DFT results

[rev-vdW-DF2] cyclo[CCCH(O)CHCH]* + * → cyclo[CCCCH(O)CH]* + H* over Ru(101̄5) (remark: this method missed its lab check): Ea from the adsorbed reactant = 0.75 eV
[optB88-vdW//rev-vdW-DF2] SiF₂* → SiF* + F* on Mo(110) precovered with 14.3 Si/nm², slab area 1.12 × 10⁻¹⁴ cm² per cell (remark: the same calculation in rev-vdW-DF2 missed its lab check on clean surfaces' barriers; the saddle has no imaginary mode on a rigid slab): Ea from the adsorbed reactant = 0.72 eV, reverse activation energy relative to the separately adsorbed products = 0.60 eV, transition-state energy referenced to the vapor-phase reactant = -0.83 eV, ΔETS relative to the clean surface (gas-phase reference for both) = 1.21 eV